Computed values

- FeVO₄-II, at T = 600 K: r2SCAN+U median free path ℓ of the phonons that carry heat 16 nm, median group velocity of heat-carrying phonons 3.4 km s⁻¹, median phonon lifetime (heat-carrying modes) 4.0 ps
- monoclinic CaGe(PO₄)₂ [#15], at T = 300 K: DFT-r2SCAN median free path ℓ of the phonons that carry heat 20 nm, median group velocity of heat-carrying phonons 3.6 km s⁻¹, median phonon lifetime (heat-carrying modes) 4.4 ps
- CsHoCoSe3 [Cmcm], at 600 K: r2SCAN+rVV10 median free path ℓ of the phonons that carry heat 6.8 nm, median group velocity of heat-carrying phonons 1.5 km s⁻¹, median phonon lifetime (heat-carrying modes) 4.7 ps
- Sr6N2Te3 [I4/mmm], at 600 K: r2SCAN+rVV10 median free path ℓ of the phonons that carry heat 3.9 nm, median group velocity of heat-carrying phonons 1.9 km s⁻¹, median phonon lifetime (heat-carrying modes) 2.6 ps
- orthorhombic Y₃O₄Br [#63], at T = 300 K: DFT-r2SCAN median free path ℓ of the phonons that carry heat 13 nm, median group velocity of heat-carrying phonons 2.5 km s⁻¹, median phonon lifetime (heat-carrying modes) 5.7 ps
- Cu4ZnFeGe2S8 [Amm2], at 300 K: DFT-r2SCAN median free path ℓ of the phonons that carry heat 170 nm, median group velocity of heat-carrying phonons 2.7 km s⁻¹, median phonon lifetime (heat-carrying modes) 60 ps
- trigonal BiAlTeO₆ [#163], at T = 300 K: DFT-r2SCAN median free path ℓ of the phonons that carry heat 22 nm, median group velocity of heat-carrying phonons 2.4 km s⁻¹, median phonon lifetime (heat-carrying modes) 11 ps
- orthorhombic Cs₂LiAsO₄ [#36], at T = 300 K: DFT-r2SCAN median free path ℓ of the phonons that carry heat 11 nm, median group velocity of heat-carrying phonons 1.6 km s⁻¹, median phonon lifetime (heat-carrying modes) 6.1 ps
- monoclinic CrPSeS₃ [#12], at T = 300 K: r2SCAN+rVV10 median free path ℓ of the phonons that carry heat 78 nm, median group velocity of heat-carrying phonons 2.7 km s⁻¹, median phonon lifetime (heat-carrying modes) 26 ps
- monoclinic BaCaCuO₃ [#12], at T = 300 K: DFT-r2SCAN median free path ℓ of the phonons that carry heat 24 nm, median group velocity of heat-carrying phonons 2.8 km s⁻¹, median phonon lifetime (heat-carrying modes) 7.9 ps
- tetragonal EuMnSbF [#129], at T = 300 K: DFT-r2SCAN median free path ℓ of the phonons that carry heat 17 nm, median group velocity of heat-carrying phonons 1.7 km s⁻¹, median phonon lifetime (heat-carrying modes) 9.9 ps
- Y6PtO12 [R-3], at 300 K: DFT-r2SCAN median free path ℓ of the phonons that carry heat 34 nm, median group velocity of heat-carrying phonons 3.2 km s⁻¹, median phonon lifetime (heat-carrying modes) 9.6 ps